RPBE gives an As dangling bond (backed by two Ga) near the interface of Al2O3 on As-terminated GaAs(001) (0.7 Å into the GaAs from interface 1, the upper As-terminated (001) face of GaAs against Al2O3, total charge 0, reaction: among the atoms of As• + HF, a step that breaks As-As, O-Al and F-H and forms As-H, As-As and Al-F) (remark: one path at one site in one model; may include a change elsewhere in the stack; the start was held apart, and is no minimum; not checked against measurements) an initial-state energy relative to the isolated neutral dangling bond and gas-phase HF of 0.31 eV.